[r2SCAN] triclinic Ba3SrCa2W2O12 [P1], (001) surface: specific surface energy = 1.1 J/m^2
[r2SCAN] LaMg2Ni9 [R-3m], (01-12) surface: specific surface energy = 1.8 J/m^2
[r2SCAN+rVV10] Zr2TiN2 [C2/m], (20-1) surface: specific surface energy = 1.9 J/m^2
[r2SCAN] tetragonal Co5Ru11 [P4/mmm], (102) surface: specific surface energy = 2.7 J/m^2
[r2SCAN] monoclinic K2Si2O5 [C2/c], (201) surface: specific surface energy = 0.7 J/m^2
[r2SCAN+rVV10] tetragonal Y2Zr3Si4 [P4_12_12], (113) surface: specific surface energy = 2.0 J/m^2
[r2SCAN+rVV10] rhombohedral Zn2TeSe [R3m], (11-20) surface: specific surface energy = 0.4 J/m^2
[r2SCAN+U+rVV10] monoclinic CuMn2O5 [C2/c], (31-4) surface: specific surface energy = 1.4 J/m^2
[r2SCAN] tetragonal Sc3SnO [P4/mbm], (201) surface: specific surface energy = 1.1 J/m^2
[r2SCAN] hexagonal Mo4N3 [P6_3/mmc], (20-21) surface: specific surface energy = 2.5 J/m^2
[r2SCAN] Cu2GeSe2S [Cc], (110) surface: specific surface energy = 0.4 J/m^2
[r2SCAN] tetragonal Cu16GaB15Se32 [I-4], (110) surface: specific surface energy = 0.3 J/m^2
[r2SCAN] parakeldyshite (Na2ZrSi2O7), (001) surface: specific surface energy = 1.0 J/m^2
[r2SCAN] triclinic Hf7RuO16 [P1], (010) surface: specific surface energy = 1.3 J/m^2
[r2SCAN] orthorhombic Zr2Cu2Si3 [Cmcm], (021) surface: specific surface energy = 1.6 J/m^2
[r2SCAN] La2Ni4GeP3 [P4mm], (101) surface, no spin: specific surface energy = 1.2 J/m^2
[r2SCAN] ErZr2Fe9 [R-3m], (10-11) surface: specific surface energy = 2.3 J/m^2
[r2SCAN] cubic Fe2IrGa [F-43m], (110) surface: specific surface energy = 1.9 J/m^2
[r2SCAN] antiperovskite Nd3PbN, (110) surface: specific surface energy = 1.0 J/m^2
[r2SCAN] trigonal FeNiCuGe2 [P3m1], (01-12) surface: specific surface energy = 1.2 J/m^2
[LDA] fluorite-type NiSi2, (110) surface, without spin polarization: specific surface energy = 1.4 J/m^2
[r2SCAN] Y17Bi6AlO36 [P1], (110) surface: specific surface energy = 1.0 J/m^2
[r2SCAN] Cu2As2O7 [C2/c], (110) surface: specific surface energy = 0.5 J/m^2
[r2SCAN+rVV10] MoSi2-type Zr2Pd [I4/mmm], (110) surface: specific surface energy = 2.1 J/m^2